{"compound": "O atom adsorbed on the clean Ru(0001) surface", "system": "coverage 0.99 per nm²", "method": "vdW-DF2", "remark": "the same calculation in r2SCAN+rVV10 missed its lab check", "binding energy to the surface (negative if bound) [eV]": -5.65, "adsorption energy relative to ½ O2 [eV]": -2.96}
{"compound": "N2H4* → NH2NH* + H* on Ir(111) at a MeCp precoverage of 1.2 nm⁻²", "system": "1.61 nm² cell", "method": "RPBE//rev-vdW-DF2", "intrinsic activation energy of the surface step, from the adsorbed reactant [eV]": 0.92, "activation energy of the reverse reaction from the separately adsorbed products [eV]": 0.79}
{"compound": "cubic In3AlAs4", "space_group": "P-43m, cubic", "system": "Cr at the Al position, an ordered alloy", "method": "r2SCAN+rVV10 with HSE06 band edges", "remark": "this method missed its lab check on levels", "ZPL energy for electron capture by the +1 charge state [eV]": 0.62}
{"compound": "the gas-phase reaction MgEt2 → MgHEt + C2H4", "method": "ωB97M(2)//PBE0-D3(BJ)", "remark": "not checked against measurements", "ΔH‡_298K for a single step [kJ mol⁻¹]": 142.4}
{"compound": "HfO2 (polar orthorhombic Pca2₁) doped with Ba on 9.38% of the cation sublattice and charge-balanced by vacancies on 4.69% of O sites", "system": "stress-free, one quasi-random Hf29Ba3O61 cell, lowest unconstrained path found for polarization reversal in 32 formula units", "method": "HSE06 on r2SCAN+rVV10 geometries", "remark": "not checked against measurements; a more distorted form of the stress-free polar phase is lower", "polarisation switching barrier [meV per formula unit]": 3.3}
{"compound": "pristine TiN (100) facet", "system": "O atom (bonded to H and C, and to Ti of the surface; donating an H bond to O) of intact adsorbed acetylacetone (enol), coverage 0.86 per nm²", "method": "RPBE ΔSCF on r2SCAN+rVV10 geometries", "remark": "not checked against measurements", "core-level O 1s binding-energy shift (relative to O bonded to H and C in gaseous Hacac, after adding the adsorbate-free surface's work function) [eV]": -3.27}
{"compound": "gaseous MnCpF", "system": "name: (cyclopentadienyl)fluoromanganese", "method": "PBE0-D3(BJ)//ωB97X-D3(BJ)", "remark": "not checked against measurements", "vertical ionization potential [eV]": 8.36, "first adiabatic ionization energy [eV]": 8.12, "vertical electron affinity [eV]": 0.14}
{"compound": "bare (101) surface of anatase TiO2", "system": "Hf atom (in Cl2Hf; bonded to 2 Cl, and to 4 O of the surface) of the adsorbed product of the step HfCl3* → HfCl2* + Cl* (earlier: HfCl4 dissociates at its bond to Cl), coverage 0.86 per nm²", "method": "r2SCAN on r2SCAN+rVV10 geometries", "remark": "the product may have lower forms", "atoms-in-molecules (AIM) charge on Hf in the ground state [e]": 2.52, "net Bader charge of the core-ionized hafnium atom, core-hole charge included [e]": 2.61, "extra electrons in the adsorbate's Bader volumes with the core hole relative to the ground state (overestimate of charge transfer)": 0.52}
{"compound": "cubic IrAl", "space_group": "Pm-3m, cubic", "system": "Co at the Ir position", "method": "PBEsol", "remark": "not checked against measurements", "formation energy relative to the most stable Co site in the extreme Ir-rich limit, where a native defect has zero formation energy [eV]": 0.00, "formation energy relative to the most stable Co site in the extreme Al-rich limit, where a native defect has zero formation energy [eV]": 0.00, "formation energy relative to the most stable Co site, at the midpoint of the chemical potential range [eV]": 0.00}
{"compound": "single gas-phase pair of neutral V and Lu atoms", "system": "lowest electronic state found, relative to the separate atoms", "method": "scalar-relativistic Hartree-Fock", "remark": "not checked against measurements", "E_int at R = 1.3 Å [eV]": 37.39, "E_int at R = 1.4 Å [eV]": 25.19, "E_int at R = 1.5 Å [eV]": 17.18, "E_int at R = 1.6 Å [eV]": 11.81, "E_int at R = 1.8 Å [eV]": 5.909, "E_int at R = 2 Å [eV]": 3.072}
{"compound": "β-gallium sesquioxide", "space_group": "C2/m, monoclinic", "system": "C at the O position adjacent to an interstitial H atom, charge +1, at a 3-fold site of O, C1 symmetry, local vibrational mode: the highest of 4, mainly a stretch of O-H", "method": "r²SCAN", "remark": "rough, as the stretch pulls hard on its neighbours", "ν_harm [cm⁻¹]": 2340, "harmonic vibrational frequency (80-site supercell, single k-point) [cm⁻¹]": 2319, "harmonic frequency with the defect's H replaced by D [cm⁻¹]": 1719, "ω_harm (¹⁶O→¹⁸O, one O at 1.04 Å from defect H) [cm⁻¹]": 2331}
{"compound": "heavily tellurium-doped 3C-SiC (F-43m, doping concentration 3.0×10²¹ cm⁻³, 6.25% C-site substitution)", "system": "periodic array of neutral dopants, at the undoped r2SCAN lattice, no spin-orbit coupling", "method": "r²SCAN", "remark": "not checked against measurements", "Ω_cell × rms electron–dopant matrix element Mkk′ for k and k′ 1.44 Å⁻¹ apart at 0.00 eV from the band edge [eV Å³]": 180}
{"compound": "water-induced Ge–Sn bond scission in aqueous Ge(OH)3-SnH3 (a molecular model of GeSn)", "system": "3 further explicit waters, in pure water, associative path", "method": "r2SCAN-D4/SMD//B3LYP-D4", "remark": "this method missed its lab check; the change with temperature is unreliable", "log10 of the per-bond transition state theory rate in s⁻¹ at 80 °C in pure H2O": -5.7, "log10 of the per-bond transition state theory rate in s⁻¹ at 160 °C in pure H2O": -3.8}
{"compound": "Cu2O(100) slab with 5.6 bridge-bonded OH per nm² (native Cu oxide model)", "system": "reaction [C5H7O2]* + Ru(tmm)(CO)3 → [C5H7O2]Ru(tmm)(CO)2* + CO (Ru(tmm)(CO)3 = tricarbonyl(trimethylenemethane)ruthenium) at a full inhibitor layer of acetylacetone (enol) (bound by Hacac + OH* → C5H7O2* + H2O; 2.8 per nm²), 1.43 nm² cell", "method": "optB88-vdW//r2SCAN+rVV10", "remark": "not checked against measurements", "ΔEr for forming the adsorbed products from the non-interacting reactants [eV]": 0.81}
{"compound": "wz-AlN:Be,Zr with 4.17% Be and 4.17% Zr as percentages of all cation sites", "system": "stress-free, one quasi-random Al44Be2Zr2N48 cell, single domain", "method": "r2SCAN+rVV10", "remark": "not checked against measurements", "stiffness matrix element C11 [GPa]": 385, "stiffness matrix element C12 [GPa]": 140, "stiffness matrix element C13 [GPa]": 114, "stiffness matrix element C33 [GPa]": 353, "stiffness matrix element C44 [GPa]": 116}
{"compound": "single gas-phase pair of neutral Tc and Os atoms", "system": "lowest electronic state found, relative to the separate atoms", "method": "scalar-relativistic LDA", "remark": "not checked against measurements", "E_int at R = 0.8 Å [eV]": 650.2, "E_int at R = 0.9 Å [eV]": 380.6, "E_int at R = 1 Å [eV]": 224.6}
{"compound": "MoCl2(CO)2⁻ formation from gaseous MoCl2(CO)3 by electron-induced dipolar dissociation with loss of CO⁺", "method": "PBE0-D3(BJ)//ωB97X-D3(BJ)", "remark": "not checked against measurements; a ground state's spin is unsure", "thermochemical onset at 0 K [eV]": 12.18}
{"compound": "the Σ43 (556)[1-10] symmetric tilt grain boundary in bcc W", "method": "r2SCAN + Landauer transport", "remark": "this method missed its lab check; may not be converged", "area-normalized resistance [fΩ m²]": 1.23, "mean reflection coefficient for electrons [%]": 50.9, "Landauer conductance per unit area [×10¹⁵ S/m²]": 0.4141}
{"compound": "cubic ZnTe (zinc telluride)", "space_group": "F-43m, cubic", "system": "Li at the Zn position, with the pure elements as reservoirs", "method": "HSE06", "remark": "not checked against measurements", "E_form (EF at midgap) [eV]": -0.69, "favoured charge state with the Fermi energy at the middle of the band gap [e]": -1, "defect formation energy at the valence band maximum (q = -1) [eV]": 0.47}
{"compound": "Co substituting for Ru at the metastable form of the coincidence interface of RuAl(110) with O-terminated α-quartz SiO2(0001)", "system": "one solute atom per 1.26 nm², matched at 10:6 surface cells, rotated by 0°, SiO2 strained by 1.1% and -1%", "method": "RPBE", "remark": "not checked against measurements; an idealized interface, with no sites tried inside the SiO2; the partner has distorted; the clean interface may be only metastable; the host has moments that may be an artifact; the interface was relaxed in a higher electronic state; the solute relaxes over 1 Å off that site", "solute segregation energy to the energetically preferred site from a substitutional site in bulk RuAl (negative if bound) [eV]": -0.77}
{"compound": "CH3N_ads → CH3_ads + N_ads on silicon-terminated NbSi2(10-12)", "method": "RPBE//rev-vdW-DF2", "remark": "the surface itself rearranges", "intrinsic activation energy of the surface step, from the adsorbed reactant [eV]": 1.91}
{"compound": "amorphous SiO2 film surface with an areal OH density of 4.1/nm²", "system": "reaction O-H* + MoCl5 → O-MoCl4* + HCl at a full inhibitor layer of 1,3-diisopropylimidazol-2-ylidene (bound by IiPr + H* → C9H17N2*; 0.7 per nm²), 1.45 nm² cell", "method": "rev-vdW-DF2//r2SCAN+rVV10", "remark": "not checked against measurements; an unconfirmed saddle; one patch of a glass that a learned potential made; the slab has a lower form", "energy of the transition state with respect to the separated reactants [eV]": -0.18, "activation energy Ea referenced to the adsorbed state [eV]": 1.77, "increase in TS energy caused by the inhibitor, relative to the uninhibited surface, each at its best site [eV]": 0.13}
{"compound": "dissociation of adsorbed MoOCl4 into adsorbed MoOCl3 and Cl on Cl-precovered Mo(110) (5.3 Cl atoms per nm²)", "system": "1.12 nm² cell", "method": "r2SCAN+rVV10//rev-vdW-DF2", "remark": "the same calculation in rev-vdW-DF2 missed its lab check on clean surfaces' barriers; the layer rearranges into a higher form than its reference, and a lower one may exist; it may split as it lands", "intrinsic activation energy of the surface step, from the adsorbed reactant [eV]": 0.23, "activation energy of the reverse reaction from the separately adsorbed products [eV]": 0.75}
{"compound": "hexagonal Pd2Si (dipalladium silicide)", "space_group": "P-62m, hexagonal", "method": "r²SCAN", "remark": "not checked against measurements", "bulk Sharvin conductance per unit area in the [1-100] direction at 300 K [×10¹⁵ S/m²]": 0.351}
{"compound": "amorphous InGaZnO4 (a-InGaZnO4)", "system": "In atom (bonded to 5 O at 2.07 to 2.37 Å), defect-free, quenched sample 3", "method": "r2SCAN with semicore states", "remark": "such values missed their lab check, which had only other elements; a learned potential made the glass", "quadrupole coupling constant C_Q of ¹¹⁵In [MHz]": 159}
{"compound": "the gas-phase reaction cyclo[CH(CH3)CH2CH2CH2CH2CH2] → cyclo[CH(CH3)CH2CH2CHCHCH2] + H2", "method": "r2SCAN-D4//PBE0-D3(BJ)", "remark": "not checked against measurements", "enthalpy of reaction at 298 K [kJ mol⁻¹]": 121.5}
{"compound": "Ge", "space_group": "Fd-3m", "system": "slip by 1/2[1-10] on (110)", "method": "LDA on r2SCAN geometries", "remark": "not checked against measurements", "unstable stacking energy, atoms relaxed only perpendicular to the fault plane [mJ/m²]": 1338}
{"compound": "amorphous Al2O3 with 7.2 OH per nm²", "system": "full inhibitor layer of imidazole (bound by imidazole → imidazole*), 1.11 nm² cell, 1.8 molecules per nm²", "method": "optB88-vdW//r2SCAN+rVV10", "remark": "r2SCAN+rVV10 missed its lab check on layers' densities and losses; one more molecule would fit; one patch of a glass that a learned potential made; the slab has a lower form", "layer-averaged reaction energy per molecule [eV]": -1.29, "ΔE for re-adding the most weakly bound molecule to the layer [eV]": -1.08}
{"compound": "4H-carborundum", "system": "interstitial H atom adjacent to an interstitial H atom, 4H polytype, charge -1, spin 1/2, about C1 symmetry, nucleus: H with 4 Si at 1.79 to 1.83 Å, part of the defect, 3.81 Å from the atom with the most spin", "method": "HSE06", "remark": "this charge is never the stable one", "A_iso(¹H) [MHz]": 18.1, "¹H dipolar hyperfine coupling T (A∥ = a_iso + 2T) [MHz]": 1.11, "Voronoi spin population of the atom [electrons]": 0.009, "s-projected spin magnetization within the atom's PAW sphere [electrons]": 0.005}
{"compound": "clean copper (111) surface", "system": "reaction [C6H5S]* + RuO4 → [C6H5S]ORuO3* at a full inhibitor layer of benzenethiol (bound by PhSH → C6H5S* + ½ H2; 5.4 per nm²), less one molecule per cell,, 1.48 nm² cell, gas at 10 Pa", "method": "transition-state theory on optB88-vdW//r2SCAN+rVV10", "remark": "not checked against measurements; from a constrained structure, not a true saddle; the adsorbed precursor is ionized, so this holds only at about one per cell; the rate leaves out the wait in a deeper state, so may be far too fast; the top may be a constrained point on the way into the layer; with estimated vibrations", "log10 of the net rate per site in s⁻¹ at 150 °C, ignoring competing reactions": -1.3, "log10 of the net rate per site in s⁻¹ at 250 °C, ignoring competing reactions": -0.9, "log10 of the net rate per site in s⁻¹ at 350 °C, ignoring competing reactions": -0.8}
{"compound": "the reaction cyclo[C(C)CHCHCHCH]* → CHCHCHC(C)CH* on Ni-terminated δ-Ni2Si(100) (axes b < a < c)", "method": "rev-vdW-DF2", "remark": "this method missed its lab check", "intrinsic activation energy of the surface step, from the adsorbed reactant [eV]": 1.59}
{"compound": "pristine RuAl (110) facet", "system": "O atom (bonded to C, and to Ru of the surface; O-C 1.24 Å, O-surface Ru 2.17 Å; one of 3 alike) of intact adsorbed W(CO)6, coverage 1.00 per nm²", "method": "r2SCAN on r2SCAN+rVV10 geometries", "remark": "at best metastable, as a reacted form is lower", "atoms-in-molecules (AIM) charge on O in the ground state [e]": -1.12, "net Bader charge of the core-ionized oxygen atom, core-hole charge included [e]": -0.76, "extra electrons in the adsorbate's Bader volumes with the core hole relative to the ground state (overestimate of charge transfer)": 0.89, "spread of the O 1s initial-state shifts across like atoms (highest minus lowest) [eV]": 0.18}